Calculated properties

DFT (r2SCAN) gives Br at the Σ3 (112)[1-10] symmetric tilt grain boundary in bcc Mo (one solute atom per 0.73 nm²) (remark: this method missed its lab check) a segregation energy at the most stable site, relative to a substitutional site in bulk Mo (negative = favorable segregation) of -0.56 eV.